Computed values

## amorphous-phase InGaZnO4, O atom (bonded to 2 In and 2 Ga; 3.16 Å from the defect) at an O vacancy holding one H (charge -1; as H on metal; the missing O was bonded to 1 In, 1 Ga and 2 Zn; nearest metals Ga at 1.7 Å, Zn at 2.0 Å, Zn at 2.4 Å, In at 3.1 Å and Ga at 3.2 Å)
LAK on r2SCAN geometries results
remark: such values missed their lab check; a learned potential made the glass; it may ionize in a larger cell; metals trap two of the electrons, and in HSE06 such forms are almost never as stable as charge +1
¹⁷O quadrupolar coupling constant C_Q: 2.69 MHz